Q: What does HSE06 give for Ti(SeO3)2 (space group Pa-3) (remark: without LO-TO splitting)?
A: The highest zone-center phonon is 943 cm-1.

Task: estimate the r2SCAN result for Pb2(BF4)F3 (space group P31m).
Answer: magnetic moment 0.00 μB/atom

Q: What does r2SCAN give for Na2LiBiSb2 (space group P4/mmm)?
A: The magnetic moment is 0.00 μB/atom.

Q: What does r2SCAN give for YPaS2 (space group R-3m)?
A: The density is 7.58 g/cm³, the energy above competing phases is 14 meV/atom, the cohesive energy is 6.09 eV/atom and the states at Fermi level is 0.78 per eV per atom.

Task: estimate the HSE06 result for AgAsS2 (space group R-3).
Answer: calculated least direct gap 2.33 eV
In the lab, AgAsS2 (phase not stated) shows a smallest direct gap of 2.14 eV (293 K, photoconductivity spectral maximum).

Task: estimate the r2SCAN result for β-GaO(OH).
Answer: largest coupling of a longitudinal thickness vibration 11.2 %, largest longitudinal piezoelectric strain coefficient 7.8 pC/N, largest longitudinal piezoelectric stress coefficient 2.00 C/m², largest transverse coefficient e31,f of a clamped film 1.09 C/m², largest longitudinal piezoelectric voltage coefficient 60.4 mV m/N and largest harvesting figure e31,f²/ε 13.0 GPa

Task: estimate the r2SCAN result for LaTh2 (space group Immm).
Answer: calculated band gap 0.00 eV

Q: What does r2SCAN+rVV10 give for Bi8GaB23S48 (space group P1)?
A: The density is 3.35 g/cm³, the energy above competing phases is 32 meV/atom and the cohesive energy is 4.40 eV/atom.

Task: estimate the PBEsol result for Li2As (space group Fm-3m).
Answer: magnetic moment 0.00 μB/atom

Q: What does r2SCAN+rVV10 give for ReIn3P2 (space group P-6m2)?
A: The width of the hyperbolic range of photon energy is 0.39 eV, the chroma C* is 2, the lightness L* is 83, the redness a* is 2, the yellowness b* is 0.00 and the least plasma energy over polarisations is 2.18 eV.

Q: What does r2SCAN give for KBa2Au3 (space group P-3m1)?
A: The share of sunlight that a flat surface absorbs is 51 %, the plasmonic quality −ε1/ε2 at 633 nm is 0.44, the reflectance at 633 nm is 39 % and the share of daylight that a film 10 nm thick passes is 77 %.

Q: What does r2SCAN+D3 give for BaN2 (space group I4/mmm)?
A: The least plasma energy over polarisations is 4.34 eV and the share of sunlight that a flat surface absorbs is 18 %.